DFT (r2SCAN) run on Al (Fm-3m), pair of substitutional manganese (replacing aluminum) and interstitial oxygen atoms, supercell of 108 sites, pair distance 4.35 Å, 1 shared host neighbour, O with 4 neighbouring Al finished: shortest O-Al distance = 1.87 Å